According to HSE06 on r2SCAN+rVV10 geometries, a 5-layer stack of InSe in AbbA CaaC AbbA BccB CaaC stacking (site letters run upward through the stack, cations lowercase and anions uppercase) (remark: not checked against measurements) has a conduction band minimum relative to the vacuum above (at Γ) of -4.446 eV, a share of the conduction band minimum on layer 1 from the bottom of 13 %, a share of the conduction band minimum on layer 2 from the bottom of 21 %, a share of the conduction band minimum on layer 3 from the bottom of 27 %, a share of the conduction band minimum on layer 4 from the bottom of 24 % and a share of the conduction band minimum on layer 5 from the bottom of 15 %.